Simulation summary

Crystal & System & Functional & Remark & Energetically favored charge state across the whole bandgap of monolayer (ML) WSe$_2$ [e] \\
\hline
O dangling bond (back-bonded to two Hf atoms) with added H near the amorphous HfO$_2$/monolayer WSe$_2$ interface & 1.0 Å into the a-HfO$_2$ from interface 2 & r2SCAN+rVV10 & one site in one model; shallow levels aren't counted; a lower structure may be missing & 0.00 \\